Relaxed structures from a DFT study of N on S's site at the S core of the 30° Shockley partial in ZnS (F-43m)

They can include metastable forms and reference structures, such as a clean host or a free molecule. Learned potentials proposed many of the starting structures, and made any amorphous part.

The defect in the dipole's cell (NS287Zn288, charge +1), relaxed in r2SCAN:
576
Lattice="20.4859 -18.6917 0.9476 19.2474 18.6917 -1.1336 0 0 15.2456" pbc="T T T"
Zn 12.669 9.67 -0.456
Zn 25.896 9.764 -0.521
S 12.694 12.031 -0.459
S 25.895 12.079 -0.479
S 21.545 5.835 -0.359
Zn 17.094 6.575 -0.36
Zn 23.723 6.637 -0.419
S 17.098 8.919 -0.397
S 23.71 8.959 -0.437
Zn 19.296 9.707 -0.392
S 19.319 12.045 -0.373
Zn 14.912 12.793 -0.385
Zn 21.519 12.844 -0.401
Zn 21.591 3.507 -0.269
S 21.57 15.179 -0.335
Zn 17.183 15.934 -0.3
S 19.414 2.72 -0.241
S 24.024 -0.399 -0.077
Zn 19.598 0.395 -0.089
Zn 26.152 0.443 -0.106
Zn 12.961 0.366 -0.009
S 22.008 -3.499 0.092
Zn 17.545 -2.715 0.109
Zn 24.201 -2.738 0.114
S 15.358 -3.486 0.211
S 28.754 -3.448 0.221
Zn 15.434 -5.808 0.271
Zn 28.744 -5.837 0.308
S 13.243 -6.597 0.402
Zn 30.993 -2.78 0.542
Zn 11.022 -2.708 0.482
Zn 8.849 -5.842 0.562
S 8.844 -3.535 0.641
S 35.447 -3.548 0.629
Zn 4.527 -2.704 0.746
S 31.181 -0.399 0.812
S 37.782 -0.413 0.758
Zn 9.045 0.445 0.811
Zn 35.613 0.383 0.805
S 11.08 -0.5 0.913
S 4.654 -0.37 0.855
Zn 2.469 0.41 0.914
S 35.752 2.713 0.986
Zn 4.846 3.519 1.076
Zn 31.469 3.605 1.117
S 9.376 2.728 1.187
S 31.446 5.901 1.187
Zn 7.126 6.608 1.233
Zn 29.255 0.63 1.318
S 29.254 2.875 1.35
S 11.58 5.672 1.442
Zn 27.017 6.691 1.36
S 27.012 8.998 1.374
Zn 24.805 12.868 1.436
S 24.85 5.861 1.482
Zn 13.743 6.532 1.505
Zn 20.415 6.604 1.544
S 13.774 8.894 1.453
S 20.406 8.937 1.514
Zn 15.978 9.67 1.508
Zn 22.597 9.735 1.473
S 16.009 12.021 1.52
S 22.61 12.064 1.5
Zn 18.215 12.811 1.536
S 16.058 2.72 1.649
S 22.73 2.721 1.638
Zn 24.88 3.545 1.558
S 18.226 5.82 1.552
S 18.267 15.153 1.599
Zn 20.476 15.96 1.575
Zn 18.248 3.487 1.653
S 20.736 -0.397 1.824
S 27.325 -0.384 1.829
Zn 16.346 0.407 1.838
Zn 22.898 0.399 1.812
Zn 11.806 3.199 1.786
S 14.199 -0.376 1.938
S 23.102 -15.947 2.02
S 18.692 -3.506 2.005
S 25.359 -3.487 2.039
Zn 20.875 -2.726 1.985
Zn 18.715 -15.173 2.06
S 18.767 -12.842 2.132
S 25.383 -12.83 2.108
Zn 20.976 -12.052 2.099
S 20.991 -9.716 2.123
Zn 23.198 -8.942 2.123
S 23.189 -6.599 2.092
Zn 18.752 -5.833 2.096
Zn 25.395 -5.842 2.127
Zn 27.569 -2.755 2.089
Zn 14.266 -2.683 2.143
Zn 14.411 -12.038 2.215
S 27.624 -9.726 2.184
Zn 16.59 -8.938 2.173
S 16.56 -6.616 2.156
S 29.854 -6.616 2.232
S 14.393 -9.727 2.252
Zn 29.848 -8.991 2.28
Zn 12.157 -5.842 2.343
Zn 9.969 -8.931 2.402
Zn 32.078 -5.89 2.389
S 12.112 -3.535 2.402
S 9.955 -6.62 2.454
S 32.115 -3.523 2.45
Zn 34.356 -2.775 2.537
S 5.593 -3.498 2.646
Zn 7.799 -2.704 2.56
S 7.911 -0.378 2.728
S 34.488 -0.424 2.699
Zn 32.357 0.427 2.74
Zn 38.891 0.394 2.669
S 1.336 -0.392 2.801
Zn 5.738 0.419 2.788
Zn 34.7 3.524 2.901
S 5.938 2.749 2.988
S 32.484 2.738 3.005
Zn 8.197 3.48 3.034
S 8.223 5.834 3.143
Zn 30.347 6.675 3.109
Zn 28.115 3.639 3.269
S 28.139 5.927 3.254
Zn 10.475 6.533 3.286
S 10.459 8.908 3.251
Zn 12.669 9.67 3.349
Zn 25.894 9.758 3.289
S 25.892 12.074 3.332
N 12.756 2.634 3.439
S 14.866 5.741 3.407
S 21.547 5.835 3.45
Zn 17.06 6.535 3.449
Zn 23.724 6.636 3.391
S 17.084 8.891 3.414
S 23.708 8.957 3.373
Zn 19.279 9.691 3.42
S 12.693 12.032 3.352
S 19.307 12.033 3.438
Zn 14.91 12.792 3.424
Zn 21.505 12.835 3.411
S 26.005 2.748 3.469
Zn 14.597 3.367 3.451
Zn 21.601 3.509 3.534
S 21.547 15.17 3.475
Zn 17.18 15.935 3.51
S 19.431 2.717 3.551
S 17.483 -0.401 3.743
S 24.025 -0.399 3.737
Zn 19.637 0.396 3.724
Zn 26.154 0.442 3.707
Zn 13.188 0.767 3.715
Zn 22.005 -15.165 3.928
S 22.009 -3.498 3.904
Zn 17.594 -2.719 3.911
Zn 24.203 -2.738 3.927
S 19.789 -15.963 3.959
S 22.066 -12.829 4.002
Zn 17.685 -12.052 4.045
Zn 24.283 -12.053 4.011
S 24.306 -9.707 4.033
Zn 19.886 -8.941 4.03
S 19.866 -6.608 4.004
S 26.527 -6.59 4.045
Zn 22.064 -5.836 3.991
S 15.426 -3.532 3.993
S 28.753 -3.447 4.033
S 15.479 -12.846 4.112
S 17.684 -9.724 4.075
Zn 26.522 -8.95 4.083
Zn 15.463 -5.85 4.074
Zn 28.742 -5.836 4.12
Zn 13.296 -8.983 4.175
S 13.287 -6.678 4.194
S 11.079 -9.712 4.291
Zn 8.847 -5.862 4.372
S 35.444 -3.548 4.44
Zn 11.037 -2.847 4.356
Zn 30.993 -2.781 4.354
S 8.83 -3.545 4.46
Zn 4.499 -2.709 4.556
S 31.183 -0.4 4.624
S 37.779 -0.413 4.566
Zn 35.61 0.383 4.616
S 4.586 -0.374 4.662
Zn 2.415 0.416 4.72
Zn 8.856 0.427 4.697
S 35.749 2.714 4.799
S 9.336 2.697 4.94
Zn 4.833 3.529 4.889
Zn 31.469 3.601 4.93
Zn 11.736 3.281 4.971
S 31.446 5.896 5
Zn 7.123 6.605 5.039
S 10.952 -0.556 5.119
Zn 29.256 0.627 5.131
S 29.254 2.873 5.163
S 11.567 5.694 5.196
Zn 27.015 6.685 5.171
S 27.008 8.991 5.184
Zn 24.793 12.851 5.247
S 24.848 5.859 5.293
Zn 13.75 6.528 5.287
S 13.771 8.89 5.262
S 20.403 8.933 5.324
Zn 15.976 9.668 5.313
Zn 22.593 9.728 5.284
S 16.005 12.019 5.329
S 22.6 12.056 5.31
Zn 18.211 12.809 5.346
S 16.07 2.706 5.365
S 22.73 2.721 5.449
Zn 18.253 3.48 5.425
Zn 24.88 3.544 5.37
S 18.225 5.815 5.358
Zn 20.413 6.6 5.351
S 18.259 15.151 5.411
Zn 20.466 15.96 5.39
S 14.223 -0.403 5.595
S 27.325 -0.384 5.643
Zn 16.373 0.409 5.625
Zn 22.903 0.399 5.631
S 20.742 -0.396 5.651
S 23.089 -15.943 5.834
S 18.702 -3.506 5.829
Zn 20.884 -2.725 5.803
Zn 18.712 -15.172 5.872
S 18.764 -12.84 5.945
S 25.376 -12.824 5.92
Zn 20.973 -12.051 5.911
S 20.988 -9.714 5.937
Zn 23.196 -8.941 5.936
S 23.187 -6.597 5.906
Zn 18.758 -5.834 5.912
Zn 25.393 -5.841 5.94
S 25.358 -3.486 5.853
Zn 27.568 -2.755 5.902
Zn 14.335 -2.72 5.879
Zn 14.414 -12.049 6.033
S 27.623 -9.73 5.998
Zn 16.592 -8.944 5.991
S 16.567 -6.621 5.981
S 29.853 -6.618 6.044
S 14.396 -9.739 6.079
Zn 29.846 -8.994 6.091
Zn 12.186 -5.981 6.119
S 12.223 -3.685 6.13
Zn 9.965 -8.95 6.212
Zn 32.077 -5.891 6.2
S 9.956 -6.639 6.261
S 32.115 -3.524 6.262
Zn 34.355 -2.775 6.349
Zn 7.746 -2.732 6.373
S 5.556 -3.517 6.453
S 7.73 -0.402 6.541
S 34.49 -0.424 6.512
Zn 38.877 0.395 6.484
S 1.318 -0.391 6.621
Zn 5.602 0.449 6.605
Zn 32.359 0.426 6.553
Zn 34.7 3.524 6.718
S 32.485 2.738 6.82
S 5.939 2.759 6.797
Zn 8.224 3.469 6.84
Zn 30.347 6.674 6.922
S 8.224 5.814 6.952
Zn 28.115 3.639 7.082
S 28.139 5.927 7.066
Zn 10.469 6.507 7.077
S 10.461 8.889 7.056
Zn 25.897 9.761 7.1
S 25.898 12.078 7.138
S 11.035 -0.583 7.246
S 12.772 2.653 7.155
S 14.902 5.795 7.215
Zn 23.724 6.636 7.202
S 17.095 8.917 7.225
S 23.71 8.958 7.183
Zn 12.668 9.666 7.158
Zn 19.293 9.703 7.231
S 12.692 12.028 7.163
S 19.309 12.04 7.25
Zn 14.909 12.791 7.235
Zn 21.507 12.837 7.224
S 26.004 2.747 7.282
Zn 14.97 3.448 7.273
Zn 21.596 3.508 7.341
S 21.546 5.835 7.259
Zn 17.098 6.574 7.257
S 21.541 15.171 7.288
Zn 17.179 15.934 7.325
S 19.421 2.719 7.351
Zn 13.197 0.394 7.504
Zn 19.616 0.398 7.538
Zn 26.154 0.442 7.522
S 17.451 -0.397 7.558
S 24.025 -0.399 7.556
Zn 21.997 -15.161 7.743
S 22.01 -3.498 7.725
Zn 17.589 -2.72 7.727
Zn 24.203 -2.737 7.743
S 19.783 -15.962 7.772
S 22.064 -12.825 7.814
Zn 24.28 -12.05 7.825
S 24.304 -9.706 7.845
Zn 19.886 -8.94 7.846
S 19.866 -6.607 7.824
Zn 22.064 -5.836 7.808
S 15.413 -3.511 7.807
S 28.753 -3.447 7.846
S 15.48 -12.846 7.934
Zn 17.685 -12.051 7.861
S 17.684 -9.723 7.896
Zn 26.521 -8.951 7.895
S 26.527 -6.591 7.858
Zn 15.458 -5.835 7.886
Zn 28.743 -5.837 7.932
Zn 13.298 -8.981 8.003
S 13.286 -6.675 8.031
Zn 11.068 -2.888 7.968
S 11.08 -9.712 8.105
Zn 8.853 -5.85 8.18
S 8.852 -3.527 8.243
Zn 30.993 -2.781 8.166
S 35.444 -3.55 8.252
Zn 4.491 -2.712 8.374
S 31.183 -0.4 8.437
S 37.78 -0.413 8.387
Zn 8.935 0.384 8.383
Zn 35.61 0.383 8.431
S 4.549 -0.378 8.496
Zn 2.389 0.421 8.546
S 35.75 2.714 8.614
Zn 4.835 3.531 8.704
Zn 31.47 3.605 8.743
S 9.345 2.653 8.765
S 31.446 5.901 8.815
Zn 29.257 0.629 8.944
Zn 7.126 6.599 8.854
S 29.254 2.875 8.976
Zn 11.618 3.366 9.039
S 11.565 5.739 9.023
Zn 27.016 6.69 8.982
S 27.011 8.997 8.995
S 24.848 5.86 9.105
Zn 13.771 6.538 9.109
S 13.775 8.897 9.074
S 20.41 8.939 9.135
Zn 15.981 9.677 9.128
Zn 22.601 9.735 9.095
S 16.007 12.026 9.142
S 22.61 12.063 9.119
Zn 24.804 12.863 9.056
S 16.112 2.709 9.225
Zn 24.876 3.544 9.181
S 18.236 5.822 9.171
Zn 20.425 6.607 9.164
Zn 18.214 12.813 9.16
S 18.263 15.154 9.225
Zn 20.472 15.961 9.208
S 22.725 2.722 9.259
Zn 18.299 3.488 9.253
Zn 16.318 0.387 9.439
Zn 22.888 0.399 9.443
S 14.146 -0.407 9.475
S 20.723 -0.394 9.464
S 27.327 -0.384 9.456
S 23.088 -15.94 9.644
S 18.687 -3.5 9.65
Zn 20.874 -2.724 9.618
Zn 18.712 -15.171 9.688
S 25.379 -12.823 9.731
Zn 20.975 -12.05 9.727
S 23.189 -6.598 9.72
Zn 18.75 -5.829 9.728
S 25.359 -3.486 9.667
Zn 27.569 -2.755 9.715
Zn 14.286 -2.729 9.698
S 18.766 -12.839 9.76
S 20.989 -9.714 9.751
S 27.627 -9.736 9.806
Zn 16.588 -8.931 9.807
Zn 23.197 -8.942 9.75
S 16.556 -6.606 9.799
Zn 25.395 -5.842 9.753
Zn 14.412 -12.037 9.853
S 14.393 -9.725 9.909
Zn 29.849 -9 9.896
S 29.855 -6.623 9.853
Zn 12.162 -5.871 9.921
S 12.132 -3.564 9.895
Zn 9.968 -8.933 10.021
Zn 32.078 -5.892 10.011
S 9.955 -6.622 10.069
S 32.115 -3.525 10.074
Zn 34.355 -2.775 10.161
Zn 7.784 -2.7 10.181
S 5.584 -3.505 10.254
S 7.835 -0.382 10.283
S 34.489 -0.425 10.326
Zn 38.882 0.394 10.305
Zn 5.689 0.422 10.382
Zn 32.358 0.428 10.366
S 1.324 -0.391 10.454
Zn 34.7 3.528 10.531
S 5.944 2.749 10.603
S 32.485 2.74 10.632
Zn 8.213 3.447 10.678
Zn 30.347 6.688 10.733
S 8.23 5.804 10.759
Zn 28.113 3.644 10.893
S 28.14 5.933 10.877
Zn 10.461 6.534 10.919
S 10.461 8.905 10.873
Zn 25.897 9.764 10.912
S 25.896 12.078 10.95
S 12.763 2.683 11.034
S 14.909 5.807 11.033
Zn 23.726 6.637 11.014
S 17.1 8.923 11.037
S 23.712 8.959 10.996
Zn 12.672 9.671 10.974
Zn 19.299 9.709 11.043
S 12.694 12.032 10.975
Zn 14.911 12.795 11.048
Zn 21.518 12.844 11.034
S 26.002 2.75 11.093
Zn 14.96 3.466 11.113
S 21.548 5.834 11.074
Zn 17.109 6.581 11.072
S 19.318 12.047 11.061
S 21.566 15.178 11.098
Zn 17.182 15.935 11.139
S 10.941 -0.531 11.243
S 19.428 2.717 11.179
Zn 21.603 3.507 11.159
Zn 26.15 0.444 11.331
S 17.409 -0.392 11.376
S 24.021 -0.398 11.363
Zn 12.998 0.369 11.393
Zn 19.586 0.391 11.351
S 22.005 -3.497 11.536
Zn 17.554 -2.717 11.543
S 19.79 -15.962 11.585
Zn 22.006 -15.164 11.559
S 22.069 -12.828 11.627
Zn 24.286 -12.053 11.641
S 19.863 -6.605 11.635
Zn 22.062 -5.835 11.619
S 15.369 -3.495 11.632
Zn 24.199 -2.737 11.553
S 15.48 -12.842 11.747
Zn 17.685 -12.046 11.674
S 17.683 -9.718 11.707
S 24.309 -9.709 11.657
Zn 26.527 -8.954 11.706
Zn 19.886 -8.938 11.658
S 26.53 -6.594 11.668
Zn 15.438 -5.818 11.704
Zn 28.746 -5.843 11.744
S 28.755 -3.452 11.657
Zn 13.281 -8.924 11.814
S 13.248 -6.608 11.841
Zn 11.022 -2.712 11.826
S 11.078 -9.697 11.916
Zn 8.848 -5.841 11.99
Zn 30.993 -2.781 11.977
S 8.841 -3.534 12.057
S 35.446 -3.547 12.065
Zn 4.523 -2.707 12.181
S 31.181 -0.4 12.247
S 37.781 -0.413 12.203
Zn 9.107 0.379 12.223
Zn 35.611 0.382 12.244
S 4.628 -0.373 12.302
Zn 2.451 0.413 12.357
S 35.753 2.712 12.423
Zn 4.854 3.52 12.521
S 9.334 2.696 12.607
Zn 31.469 3.611 12.553
S 31.446 5.908 12.624
Zn 7.135 6.596 12.666
Zn 29.256 0.632 12.753
S 29.254 2.878 12.785
Zn 27.016 6.694 12.795
S 27.011 9 12.808
Zn 11.591 3.392 12.928
S 11.567 5.761 12.852
S 24.849 5.862 12.918
Zn 13.775 6.545 12.936
S 13.779 8.903 12.888
S 20.412 8.941 12.947
Zn 15.984 9.681 12.941
Zn 22.603 9.739 12.907
S 22.616 12.068 12.932
Zn 24.812 12.871 12.868
S 16.104 2.711 13.045
Zn 24.875 3.545 12.995
S 18.235 5.822 12.986
Zn 20.424 6.608 12.978
S 16.012 12.029 12.954
Zn 18.22 12.816 12.971
S 18.273 15.157 13.035
Zn 20.485 15.962 13.015
S 22.724 2.722 13.078
Zn 18.292 3.488 13.076
Zn 22.885 0.399 13.25
S 14.101 -0.393 13.337
S 20.719 -0.395 13.266
S 27.327 -0.383 13.263
Zn 16.276 0.389 13.274
Zn 20.863 -2.725 13.427
S 23.106 -15.944 13.456
Zn 18.715 -15.173 13.497
S 25.388 -12.83 13.543
Zn 20.977 -12.052 13.537
S 23.19 -6.599 13.527
Zn 18.743 -5.826 13.537
S 18.674 -3.498 13.455
S 25.36 -3.487 13.474
Zn 27.57 -2.755 13.523
Zn 14.247 -2.707 13.541
S 18.769 -12.841 13.568
S 20.992 -9.716 13.559
S 27.63 -9.737 13.617
Zn 16.584 -8.923 13.616
Zn 23.199 -8.943 13.559
S 16.547 -6.598 13.608
Zn 25.396 -5.842 13.561
Zn 14.408 -12.02 13.658
S 14.385 -9.705 13.707
Zn 29.852 -9.003 13.724
S 29.856 -6.625 13.668
Zn 9.967 -8.923 13.834
Zn 32.078 -5.892 13.824
Zn 12.134 -5.805 13.752
S 12.072 -3.491 13.759
S 9.948 -6.614 13.884
S 32.115 -3.525 13.885
Zn 34.355 -2.775 13.973
Zn 7.811 -2.701 13.993
S 5.602 -3.496 14.072
S 7.951 -0.376 14.113
S 34.486 -0.424 14.136
Zn 38.9 0.392 14.112
Zn 5.778 0.42 14.197
Zn 32.356 0.429 14.175
S 1.347 -0.391 14.254
Zn 34.7 3.527 14.336
S 5.967 2.75 14.424
S 32.485 2.74 14.44
Zn 8.236 3.477 14.528
Zn 30.348 6.69 14.544
S 8.232 5.828 14.582
Zn 28.115 3.645 14.703
S 28.142 5.933 14.688
S 10.465 8.891 14.696
Zn 10.481 6.503 14.78
S 12.739 2.675 14.906
S 26.005 2.75 14.903
Zn 14.943 3.44 14.942
S 14.901 5.795 14.851
S 17.428 -0.392 15.177
S 19.794 -15.964 15.394
Zn 22.01 -15.168 15.365
S 22.071 -12.83 15.437
Zn 24.288 -12.055 15.448
S 19.866 -6.608 15.437
Zn 22.064 -5.837 15.425
S 15.481 -12.844 15.546
Zn 17.686 -12.05 15.479
S 17.686 -9.723 15.508
S 24.308 -9.71 15.467
Zn 26.525 -8.953 15.514
Zn 19.888 -8.941 15.465
S 26.529 -6.592 15.477
Zn 13.279 -8.915 15.619
S 11.079 -9.695 15.727
